Calculated properties

LiTlNpSe₃ (space group Cmcm); r2SCAN+rVV10; per-atom electron population of the occupied Tl(6s) states 1.9; occupied Tl 6s band center relative to the valence band maximum -4.19 eV; per-atom electron population of the occupied Tl(6p) states 0.9; per-atom electron population of the occupied Np(6d) states 2.3; per-atom electron population of the occupied Np(5f) states 3.9; occupied Np 5f band center relative to the valence band maximum -0.85 eV
C9H20N2O4 (space group P21); r2SCAN+rVV10; per-atom electron population of the occupied N(2p) states 3.9; occupied N 2p band center relative to the valence band maximum -6.53 eV
Y₁₂Co₆In (space group Im-3); r2SCAN; per-atom electron population of the occupied In(5p) states 2.8; occupied In 5p band center relative to the Fermi level -1.36 eV
KTaMoO6 (space group P3); r2SCAN; per-atom electron population of the occupied O(2p) states 4.8; occupied O 2p band center relative to the valence band maximum -1.80 eV